r²SCAN+rVV10 predicts that a top Pb atom (originally bonded to 7 F) carrying 2 I (the surface has 2 F fewer) on β-PbF2 (111) surface (1.35 nm² cell) has a Bader charge of the Pb atom of 1.45 e, a total Bader charge of the ligands of -1.24 e, a Δz(Pb), outward positive of -0.11 Å, a length of the shortest bond between Pb and a surface atom of 2.34 Å and a CN of Pb to the surface (remaining bonds, excluding ligands) of 5.